{"compound": "ZnS", "space_group": "Cmcm", "method": "DD-RSH-CAM", "computed VBM–CBM gap [eV]": 1.8, "experiment": "ZnS (β, zincblende, F-43m): band gap 3.84 eV"}
{"compound": "Cd4Zn2S3Te3", "space_group": "Cm", "method": "evGW0@r2SCAN", "computed VBM–CBM gap [eV]": 1.2}
{"compound": "calcium metavanadate", "space_group": "P-31m", "method": "HSE06", "computed VBM–CBM gap [eV]": 3.1}
{"compound": "C22H12Te4", "space_group": "P-1", "method": "DD-RSH-CAM+SOC", "computed VBM–CBM gap [eV]": 1.9}
{"compound": "In4GaAs4Sb", "space_group": "R3m", "method": "PBEsol", "computed VBM–CBM gap [eV]": 0.0}
{"compound": "C3H3IO2", "space_group": "Cmce", "system": "at 1 GPa", "method": "LDA", "computed VBM–CBM gap [eV]": 2.3}
{"compound": "Sr2ZrO2Te2", "space_group": "I4/mmm", "method": "CAM-B3LYP", "computed VBM–CBM gap [eV]": 4.3}
{"compound": "Cd2SnZn2Te5", "space_group": "P1", "system": "Cm order with 37% unlike pairs", "method": "DSH", "computed VBM–CBM gap [eV]": 1.5}
{"compound": "C2H6Zn", "space_group": "P2_1/c", "system": "under an applied pressure of 2 GPa", "method": "rVV10", "computed VBM–CBM gap [eV]": 4.1}
{"compound": "Mg3Se2Te", "space_group": "P3m1", "method": "MS2", "computed VBM–CBM gap [eV]": 2.3}
{"compound": "PbCd2SeTe2", "space_group": "Cm", "method": "optB86b-vdW", "computed VBM–CBM gap [eV]": 1.2}
{"compound": "Sn4B2TeSe", "space_group": "P-6m2", "system": "constrained to the Sn4C2TeSe lattice", "method": "HSE06", "computed VBM–CBM gap [eV]": 0.0}